DFT results

InGaZnO₄ (amorphous, quench rate = 3 K/ps), In atom (bonded to 5 O at 2.03 to 2.30 Å), defect-free, melt-quenched sample 8 by LAK on r2SCAN geometries (remark: such values missed their lab check, which had only other elements; a learned potential made the glass) => quadrupole coupling constant C_Q of ¹¹⁵In -266 MHz
the aqueous cleavage of the Ge-N bond of Ge(OH)3-NH2 (a cluster model of the oxidised surface of a nitride of Ge) by HF, 3 further explicit waters, etchant at 1 mol/L, associative path by ωB97M-V/SMD//B3LYP-D4 (remark: this method missed its lab check; a structure keeps a stray imaginary mode) => G(TS2) − G(separated reactants) for the Ge–N bond-breaking step at 25 °C -6.4 kJ/mol
TiN (Fm-3m), free-standing 0.64 nm thick (100) film, 3 atomic layers, with 5.6 H atoms/nm² adsorbed in an ordered layer on the top face, 300 K, current along [011] by PBEsol on rescaled r2SCAN geometries (remark: not checked against measurements) => ballistic conductance per unit width 7.61 G₀/nm, area-normalized ballistic conductance 0.935 ×10¹⁵ S/m², (G_bal/A)/(G_bal/A)_bulk 0.737, σ/σ_bulk (same constant τ) 0.666, ballistic conductance ratio G/G_clean (same crystallographic direction) 0.782
rutile TiO₂ (P4₂/mnm, #136), V_O defect, charge +1, spin 1/2, about Cs symmetry, nucleus: Ti with 5 O at 1.75 to 1.98 Å, 2.84 Å from the atom with the most spin by HSE06 (remark: hardly checked against measurements for such a metal; the defect's images may have set the spin's place; its structure isn't quite that of the measured centre; the orbital term is left out, and may be large) => anisotropic HFCC b(⁴⁷Ti) in A∥ = A_iso + 2b -0.79 MHz
carbon-doped oxide (SiCOH) with one CH3 for every three Si (amorphous Si₃₀C₁₀O₅₅H₃₀ model), one He atom, at the migration bottleneck of one model cell, inside a ring containing 11 Si and 11 O, centre 1.78 Å from the nearest atom of the guest-free glass, minimum guest–host distance 2.09 Å (He–H) by r2SCAN on r2SCAN+rVV10 geometries (remark: not checked against measurements; the glass is a bond-switching model) => overall permeation barrier along the optimal minimum-energy path (MEP) through the glass, referenced to the isolated gas species 0.25 eV, diffusion barrier (highest point on the lowest-barrier path through the glass, relative to the lowest-energy site) 0.25 eV
gas-phase DI channel e⁻ + YBr₂(NH₂) → 2e⁻ + YBr(NH₂)⁺ + Br by r2SCAN-D4//ωB97X-D3(BJ) (remark: not checked against measurements) => thermochemical onset at 0 K 10.72 eV
the aqueous cleavage of the Ge-O bond of Ge(OH)3-OSiH3 (a cluster model of SiGe's oxide) by H2SO4, 3 further explicit waters, etchant at 1 mol/L, its parts already together, associative path by ωB97M-V/SMD//B3LYP-D4 (remark: this method missed its lab check) => ΔG‡(25 °C, largest rise from reactants or any earlier minimum) 40.9 kJ/mol, base-10 logarithm of the per-bond Eyring rate in s⁻¹ at 25 °C and a pre-associated etchant concentration of 1 mol L⁻¹ 5.6
gas-phase ion-pair formation e⁻ + SnH2(vinyl) → SnH2⁺ (as loosely held pieces) + C2H3⁻ + e⁻ by B2GP-PLYP-D3(BJ)//ωB97X-D3(BJ) (remark: not checked against measurements) => thermochemical onset at 0 K 9.10 eV
isolated Bi atom on defective free-standing ML 1H-MoTe₂ (one V_Te, upper Te sublayer), deposited from above, final relaxed position by r2SCAN+rVV10 (remark: this method missed its lab check) => signed height from the midplane of the layer, positive above 2.04 Å
rock salt GaN with Zn on 4.17% of the cation sites and Zr on 4.17% of the cation sites, stress-free, one quasi-random Ga44Zn2Zr2N48 cell by r2SCAN (remark: the same calculation in r2SCAN+rVV10 missed its lab check) => total energy relative to the wurtzite structure 851.4 meV per formula unit
bare Si(100) slab with p(2×2) dimer buckling, I atom (in I2Si; bonded to Si, and to Si of the surface; one of 2 alike) of reacted SiI4 (split into I2Si (on Si) and 2 × I (on Si)), adsorption density 0.85 nm⁻² by HSE06 ΔSCF on r2SCAN+rVV10 geometries (remark: its lab check passed, but had no case like this; other products may be lower) => I 3d5/2 XPS peak position on a binding-energy scale zeroed at the adsorbate-free surface's vacuum level and calibrated with one measured line 625.09 eV
gas-phase dissociation SnCpMe3⁺ → SnCpMe2⁺ + CH3 by ωB97M-V//ωB97X-D3(BJ) (remark: not checked against measurements) => reaction energy for dissociation at 0 K 1.38 eV